DFT results

When HfZrO4 (I41/a) is calculated with DFT-PBEsol (remark: doubtful: it includes the strain energy of another functional's geometry), the enthalpy of formation is -3.53 eV per atom. When cubic perovskite BaMoO3 (Pm-3m) is calculated with DFT-PBE, the enthalpy of formation is -2.38 eV per atom. Experimentally, it has a formation enthalpy of -289 kcal/mol (298 K). We ran MACE-MPA-0 (machine-learned potential) on CaMnSi (P4/nmm) (remark: doubtful: it relaxed to a cell whose proportions differ from the given one's by over 8%) and found that its enthalpy of formation is -0.39 eV per atom. When tetragonal MoSiC2 (P-4m2, tetragonal) is calculated with RPBE (remark: doubtful: it includes the strain energy of another functional's geometry), the enthalpy of formation is 0.39 eV per atom. When rhombohedral BiAlO3 (R3m, rhombohedral) is calculated with TPSS, the enthalpy of formation is -2.20 eV per atom. When HgVSbO4 (P4322) is calculated with PBE+U, the enthalpy of formation is -1.61 eV per atom. When cubic Y3ScMg4 (Im-3m, cubic) is calculated with DFT-PBE, the enthalpy of formation is -0.08 eV per atom. When hexagonal Ti4ZnSnN2 (P-6m2, hexagonal) is calculated with PET-OMAD-S (machine-learned potential), the enthalpy of formation is -1.21 eV per atom.